| formula | functional | remark | rate per path of descending the step by a hop (25 °C) [s⁻¹] | rate per path of descending the step by a hop (100 °C) [s⁻¹] | rate per path of descending the step by a hop (250 °C) [s⁻¹] | rate per path of descending the step by a hop (400 °C) [s⁻¹] |
|---|---|---|---|---|---|---|
| a single Co adatom at a B step (with a triangular microfacet) of Cu(111) | transition-state theory on RPBE with r²SCAN+rVV10's prefactor | the same calculation in r2SCAN+rVV10 missed its lab check on barriers | 6700 | 350000 | 3.2e+07 | 3.9e+08 |
| Rh monomer at a close-packed step on Mo(110) | transition-state theory on r²SCAN+rVV10 | this method missed its lab check on barriers; the slab's magnetism may be an artefact | 5.8e-08 | 0.00048 | 14 | 4300 |
| a single Ir adatom at an A step (with a square microfacet), with Ru in every second site of its edge, of Ir(111) | transition-state theory on r²SCAN+rVV10 with PBEsol's prefactor | this method missed its lab check on barriers; the slab's magnetism may be an artefact; the added element's arrangement is assumed | 4800 | 260000 | 2.4e+07 | 3e+08 |
| single Ru adatom at a B step (with a triangular microfacet) of fcc Co(111) | transition-state theory on r²SCAN+rVV10 with RPBE's prefactor | this method missed its lab check on barriers | 4.1e-07 | 0.0024 | 46 | 11000 |